Calculated properties

With HSE06 hybrid DFT, we obtain for Fe in an interstitial position in zinc-blende indium monoantimonide [F-43m] a nearest-neighbour Fe–Sb distance, charge state +2 of 2.77 Å and a nearest-neighbour Fe–Sb distance, charge state +1 of 2.69 Å. With DD-RSH-CAM, we obtain for Ga-site Fe in zinc-blende gallium(III) antimonide a nearest-neighbour Fe–Sb distance, charge state 0 of 2.66 Å, an off-center displacement of Fe (charge state 0) of 0.11 Å, a nearest-neighbour Fe–Sb distance, charge state -1 of 2.66 Å and an off-center displacement of Fe (charge state -1) of 0.08 Å.